boron antimonide, free-standing 2D crystal, biaxial strain ε∥ = +2.4% by revPBE → ionisation energy 4.40 eV
ScGa₂N₃ [P3m1, #156] by GGA-PBEsol → ΔHf -0.95 eV/atom
ScGa₃C₃ [P6̄m2, #187], at the lattice parameters of ScIn₃C₃ by GGA-PBEsol → lowest zone-center optical phonon frequency (negative if imaginary) 43.12 cm^-1
GeBi2S2Te2, sheet by GGA-PBE (remark: doubtful: the gap is so narrow that the bands may be crossed or inverted) → computed energy gap 0.10 eV
NaZnAs [P4/nmm, #129], (001)-plane biaxial strain: +1.5% by GGA-PBE → lowest zone-center optical phonon frequency (negative if imaginary) 47.28 cm^-1
TaWCo6 [P-6m2], -1% uniaxial strain along [0001] by EAM (force field) → ΔE vs. the undeformed cell 1.068 meV/atom, axial stress under uniaxial loading (tensile positive) -2.815 GPa
Sc₅Ga₂N₇ [R3̄m, #166] by PW91 → computed energy gap 0.64 eV
Fe₂PdNi₉ [Cmmm, #65] by GGA-PBEsol → volumetric mass density 9.461 g/cm3, mean nearest-neighbour distance 2.448 Å, a 4.997 Å, lattice constant b 14.99 Å, c-axis length 3.497 Å, average nearest-neighbor distance at the 12-coordinate Pd site 2.531 Å
SnCdSSe, free-standing 2D crystal, biaxial strain ε∥ = -0.8% by GGA-PBEsol → ionisation energy 4.19 eV
Hf₂Nb₃SiCN₃ [Imm2, #44] by GGA-PBE → mean atomic volume 12.7 Å^3/atom
KTlCl₂ [P3̄m1, #164] by r²SCAN → mean atomic volume 32.1 Å^3/atom
CaAgGaSb₂ [P3m1, #156] by SevenNet-0 (machine-learned potential) (remark: without LO-TO splitting) → highest optical phonon frequency at Γ 149 cm^-1
Ba4GaTaO8 [C2/m], +3.6% uniaxial strain along [100], other dimensions held by GGA-PBEsol (remark: doubtful) → hole effective mass (harmonic mean over directions) 3.803 mₑ
MgCd3Zn3O7 [Cm], -0.8% uniaxial strain along [001] by GGA-PBE → computed energy gap 0.34 eV
In₅N₂Sb₃ [I4̄m2, #119], (001)-plane biaxial strain: +1.6% by GGA-PBE → a 4.206 Å, c-axis length 30.62 Å, volumetric mass density 5.931 g/cm3, mean nearest-neighbour distance 2.517 Å, minimum distance from N to its nearest neighbors 2.323 Å, longest N bond length in the first coordination shell 2.341 Å
MnAuNiIn [F4̄3m, #216] by GGA-PBEsol → computed energy gap 0.00 eV